{"compound": "LiFe₆Ge₄", "space_group": "R3̄m, no. 166", "system": "-1.5% biaxial strain in the (0001) plane", "method": "PET-OMat-S (machine-learned potential)", "strain energy [meV atom⁻¹]": 5.539, "average in-plane normal stress (+ tensile, − compressive) [GPa]": -4.778}
{"compound": "MnGa₂Al", "space_group": "Fm3̄m, no. 225", "system": "on the lattice of MnPt2Al", "method": "rSCAN", "theoretical VBM–CBM gap [eV]": 0.00}
{"compound": "WRu₃O₈", "space_group": "R3̄, no. 148", "method": "MACE-MPA-0 (machine-learned potential)", "G_VRH [GPa]": 111.9, "Young's modulus (Voigt–Reuss–Hill average) [GPa]": 294.2, "elastic constant C11 [GPa]": 436.2, "elastic constant C12 [GPa]": 193.4, "elastic constant C13 [GPa]": 203.2, "elastic constant C33 [GPa]": 332.7}
{"compound": "Sc₂MnFeO₆", "space_group": "R3, no. 146", "method": "revPBE", "remark": "not the ground state", "DOS near EF (about ±0.2 eV) [states/eV per atom]": 0.506, "spin polarisation in the vicinity of the Fermi level [%]": -96.78, "largest local spin magnetic moment μ_spin [μ_B]": 3.652}
{"compound": "β-GeBr₄", "system": "at 3 GPa", "method": "HSE06@PBE", "theoretical VBM–CBM gap [eV]": 3.94}
{"compound": "YCo3Ni4O12", "space_group": "Im-3", "method": "PBE+U", "cell volume per atom [Å³ per atom]": 9.7}
{"compound": "PtPb3Se3Te", "space_group": "P4/mmm", "method": "PET-OMat-S (machine-learned potential)", "ΔEf [eV atom⁻¹]": -0.22}
{"compound": "ordered Sb₂S₁.₅Te₁.₅", "system": "atomically thin sheet", "method": "GGA-PBE", "electron affinity (EA) [eV]": 4.86}